Calculated properties

1. ScZr3Cu4 [I4/mmm], I4/mmm order with 42% unlike pairs: DFT (PBEsol) volume 16.7 Å3/atom
2. 51R-CSi, +3.6% uniaxial strain along [0001], other dimensions held: GFN1-xTB (tight binding) CBM effective mass 0.60 mₑ [measured: unstrained CSi (phase not stated): electron mass 0.6 m_e]